Calculated properties

Within r2SCAN meta-GGA, orthorhombic RhAs (space group Pnma) is found to have a share of sunlight that a flat surface absorbs of 48 %, a plasmonic quality −ε1/ε2 at 800 nm of 0.00, a reflectance at 800 nm of 47 % and a transmittance of daylight through a film 10 nm thick of 21 %.

tetragonal LiCaBi2I (space group P4/nmm) was studied in r²SCAN+rVV10, where its share of sunlight that a flat surface absorbs equals 36 %, its plasmonic quality −ε1/ε2 at 633 nm equals 3.17, its reflectance at 633 nm equals 69 %, its transmittance of daylight through a film 10 nm thick equals 76 % and its contrast of the reflectance between polarisations at 633 nm equals 67 points.